{"compound": "adsorbed Si₃H₈ splitting into adsorbed SiH₃SiH₂ and adsorbed SiH₃ on the Si-terminated (101̄2) facet of NbSi₂, precovered with 3.9 N(CH₃)₂ nm⁻²", "system": "slab area 1.53 × 10⁻¹⁴ cm² per cell", "method": "rev-vdW-DF2", "remark": "this method missed its lab check on clean surfaces' barriers; an adsorbed state may be short-lived; it may split as it lands; the surface itself rearranges; the layer rearranges into a higher form than its reference, and a lower one may exist; only an estimate, as no saddle converged", "activation barrier from the adsorbed reactant [eV]": 0.66}
{"compound": "reaction 5 Ti(N(CH₃)₂)4(g) + 4 SiHCl₃(g) -> Ti₅Si₄(s) + 20 CH₃NCH₂(g) + 6 H₂(g) + 12 HCl(g), per formula unit of Ti₅Si₄", "method": "RPBE//rev-vdW-DF2", "remark": "this method missed its lab check, putting depositions too far uphill", "electronic reaction energy [eV]": 29.37, "reaction free energy with each gas at 1 bar (200 °C) [eV]": 6.47, "reaction free energy with each gas at 1 bar (300 °C) [eV]": 2.41, "reaction free energy with each gas at 1 bar (400 °C) [eV]": -1.67}